[r2SCAN+rVV10] Si dangling bond backed by two Si and one Ge near the SiO2/Si0.5Ge0.5(001) interface, with the Si0.5Ge0.5 strained to Si, 0.8 Å into the Si0.5Ge0.5 from interface 2, total charge 0, reaction: Si-H + H′2 → Si-H′ + HH′ (remark: one path at one site in one model; the same calculation in HSE06 missed its lab check): energy of the initial state relative to the neutral passivated site alone and H2 in the gas = 0.16 eV, energy of the transition state relative to the neutral passivated site alone and H2 in the gas = 2.50 eV, energy of the final state relative to the neutral passivated site alone and H2 in the gas = 0.54 eV
[HISS] a Si dangling bond (backed by two Si and one O) near the interface of Al2O3 on Si(001), 0.6 Å into the Si from interface 2, the lower (001) face of Si against Al2O3, total charge 0, reaction: Si-H + H′2 → Si-H′ + HH′ (remark: one path at one site in one model; the same calculation in HSE06 missed its lab check): energy of the initial state relative to the neutral passivated site alone and H2 in the gas = 0.19 eV, energy of the transition state relative to the neutral passivated site alone and H2 in the gas = 2.44 eV, energy of the final state relative to the neutral passivated site alone and H2 in the gas = 0.18 eV
[RPBE] SiO2/Si0.75Ge0.25(110) strained to Si, Si dangling bond (backed by three Si, a centre of the Pb family) near the interface, 0.7 Å into the Si0.75Ge0.25 from interface 2, total charge 0, reaction: Si-H + H′2 → Si-H′ + HH′ (remark: one path at one site in one model; the same calculation in HSE06 missed its lab check): energy of the initial state relative to the neutral passivated site alone and H2 in the gas = 1.02 eV, energy of the transition state relative to the neutral passivated site alone and H2 in the gas = 3.23 eV, energy of the final state relative to the neutral passivated site alone and H2 in the gas = 1.02 eV